zinc-blende GaP (F-43m), P on Ga's site, charge +2, Td symmetry
functional: DFT (r2SCAN)
remark: further local modes may be missing
average P–P bond length over 4 bonds to the defect P in a 64-site supercell with one k-point: 2.252 Å
total spin magnetic moment: 0 μB